DFT results

When Ti_Al at the Σ5 (310)[001] STGB of CsCl-type RuAl (X_Al substitutional at the GB, distance to GB plane 3.2 Å, one X atom per 0.84 nm²) is calculated with r²SCAN (remark: not checked against measurements), the segregation energy from a substitutional site in bulk RuAl (negative if bound) is 0.12 eV.